DFT results

oxygen-vacancy–fluorine complex near the interface of an amorphous Al2O3 film on amorphous InGaZnO4, 1.6 Å into the amorphous InGaZnO4 from interface 2 | r²SCAN (remark: one site in one model; includes a wider rearrangement of the stack; not checked against measurements) | binding energy (positive if bound) relative to a free F atom (charge +1 before and after): 5.79 eV
bare W(110), reaction AlCl3 → AlCl2* + Cl* at a full inhibitor layer of butanethiol (bound by BuSH → C4H9* + S* + ½ H2; 2.7 per nm²), less one molecule per cell,, 1.48 nm² cell, gas at 10 Pa | transition-state theory on optB88-vdW//r²SCAN+rVV10 (remark: not checked against measurements; an upper limit; other bonds change too; with estimated vibrations) | log10 of the net rate per site in s⁻¹, ignoring competing reactions (150 °C): 4.3 | log10 of the net rate per site in s⁻¹, ignoring competing reactions (250 °C): 4.3 | log10 of the net rate per site in s⁻¹, ignoring competing reactions (350 °C): 4.3